[RPBE ΔSCF on r²SCAN+rVV10 geometries] clean (010)-oriented NiSi surface (Pnma convention, b shorter than a and c), surface Ni atom (bonded to 5 Si, and to I of the adsorbate; level with the adsorbate-free surface's top heavy atom) beside intact adsorbed SiI4, adsorbed at an areal density of 0.89/nm² (remark: its lab check passed, but had no case like this; the thin slab distorts; the surface is metastable, as it has a lower form; partly dissociated, with a bond stretched by over 18%; at best metastable, as a reacted form is lower): core-level Ni 2p3/2 binding-energy shift (relative to the substrate's own line) = -0.91 eV
[LAK on r²SCAN geometries] non-crystalline In–Ga–Zn oxide with [In]:[Ga]:[Zn] = 4:1:1, In atom (bonded to 5 O at 2.06 to 2.20 Å), pristine, quenched model 7 (remark: such values missed their lab check, which had only other elements; a learned potential made the glass): quadrupole coupling C_Q of ¹¹⁵In = 356 MHz
[RPBE//r²SCAN+rVV10] otherwise clean Ge(001)-2×1, reaction SiH2CH3* → SiH(CH3)* + H* (decomposition of an adsorbed fragment; the group's H moves to a surface Ge atom that is bonded to its site, and its Si atom bonds to a surface Ge atom that is bonded to its site) at neighbouring atoms of two dimers in one row (Ge-SiH2CH3 and Ge-H), 2.56 nm² cell (remark: not checked against measurements; a state with two lone dangling bonds may have a lower, spin-polarized form; the reference surface relaxed to a lower form): reaction energy = 0.51 eV
[rev-vdW-DF2//r²SCAN+rVV10] fluorinated (-111) surface of monoclinic HfO2 with 18.3 F atoms per nm², ligand transfer F* + AlCl(CH3)2 → CH3* + AlFCl(CH3), which hands CH3 to a top Hf atom (originally bonded to 5 F and 3 O; already with 1 CH3 in place of as many F), periodic surface cell, 1.31 nm² in area (remark: r2SCAN+rVV10 missed its lab check on barriers; a higher saddle may lie on the way; a lower path may exist; a surface atom is also pulled from its site; the barrier may be largely the molecule's release from another site; the starting surface has a lower form; the surface is metastable, as it has a lower form): transition-state energy (relative to the separated reactants) = -0.04 eV
[PBEsol] a single F adatom on monolayer h-BN (remark: not checked against measurements): adsorption energy from the free atom (negative if bound) = -2.120 eV
[r²SCAN] InSb (F-43m) with Sn on 3.12% of the In sites (4.5×10²⁰ cm⁻³), periodic array of neutral dopants, at the undoped r2SCAN+rVV10 lattice, no spin-orbit coupling (remark: the same calculation in HSE06 missed its lab check): theoretical change in the band gap on doping (between the host-like band edges) = -0.067 eV
[HISS] In vacancy close to the interface between Al2O3 and the cation-terminated (001) surface of In0.5Ga0.5As, 6.4 Å into the In0.5Ga0.5As from interface 2, the lower cation-terminated (001) face of In0.5Ga0.5As against Al2O3, at a site bonded to 4 As (remark: one site in one model; shallow levels aren't counted; the defect moves or rebonds away from this site): stable charge with the Fermi level at the VBM of In0.5Ga0.5As = 3 e, stable charge with the Fermi level at the CBM of In0.5Ga0.5As = -2 e
[B2GP-PLYP-D3(BJ)//ωB97X-D3(BJ)] the gas-phase dissociative electron attachment e⁻ + MgCp(NHtBu) → Mg(NHtBu) + Cp⁻ (remark: not checked against measurements): thermochemical threshold energy at 0 K = 1.77 eV
[optB86b-vdW on r²SCAN geometries] molybdenum (Im-3m), vacancy-mediated cadmium diffusion, replacing molybdenum, with a molybdenum-site vacancy as its partner (remark: not checked against measurements): migration barrier (in all three dimensions) = 1.32 eV, top of the highest hop in which the guest moves (above the lowest guest-vacancy pair) = 0.44 eV, solute-vacancy binding energy (positive if they attract) = 0.48 eV
[r²SCAN on HSE06 geometries] hexagonal lanthanum(III) oxide (P-3m1), chromium dopant on a lanthanum site, charge 0, spin 3/2, about Cs symmetry, nucleus: Cr with 4 O at 1.86 to 1.94 Å, part of the defect and with the most spin (remark: not checked against measurements): quadrupole coupling eQVzz/h of ⁵³Cr = -22.1 MHz
[RPBE at r²SCAN's lattice] wurtzite GaN (P63mc), B on Ga's site next to P on N's site, charge 0, Cs symmetry: mean distance from B to 3 N neighbours (for the defect's B) = 1.629 Å
[RPBE at r²SCAN's lattice] 4H-silicon carbide (P6_3mc), phosphorus dopant on a silicon site next to a titanium dopant on a silicon site, 4H host, C1-symmetric defect of net charge 0: mean distance from P to 2 C neighbours (for the defect's P) = 1.799 Å
[rev-vdW-DF2] bare AlN(10-10), ordered monolayer of the phosphonic acid C2H7O3P (R-PO(OH)2 → RPO3H* + H*, R = ethyl, H* on a surface anion) (remark: not checked against measurements; a small difference, which magnifies errors; at one density or more, protons moved, so the layer isn't quite the equation's product): reaction energy per added molecule (on going from 2.59 to 3.24 per nm², negative if favourable) = -7.2 eV
[LDA] α-In2Se3-type monolayer of GaInSSe2 with Se-Ga-S-In-Se stacking from the bottom, centred-middle-anion AbCaB stacking, both metals sixfold, relaxed cell, referenced to the polar form with its fourfold metal below (remark: not checked against measurements): energy relative to the polar form = 479.05 meV per 5-atom cell
[transition-state theory on RPBE//r²SCAN+rVV10] clean Au(111) slab, etch step HCl(g) → Cl (on 3 Au) + H (on 1 Au) (HCl breaking its H-Cl bond), periodic surface cell, 1.16 nm² in area (remark: not checked against measurements): log10 of the rate of crossing the barrier in s⁻¹ (from the gas at 1 Torr, per free site, 25 °C) = -13.1, log10 of the rate of crossing the barrier in s⁻¹ (from the gas at 1 Torr, per free site, 250 °C) = -6.1, log10 of the rate of crossing the barrier in s⁻¹ (from the gas at 1 Torr, per free site, 600 °C) = -2.2
[PBE0-D3(BJ) on r²SCAN+rVV10 geometries] non-crystalline La2Hf2O7, reaction La-O + NH3 → La-NH2 + H-O of one molecule with one La-O bond, at one 2.43 Å bond chosen for a low-lying TS, where the attacked La has 5 O neighbors and the leaving O has 1 Hf and 2 La, at 118° and 129° to the bond (remark: not checked against measurements; a learned potential made the glass; other bonds change too; the search is unsure in glasses with a metal): energy of the molecule beside the bond before it reacts (relative to the free gas and the empty glass) = -0.16 eV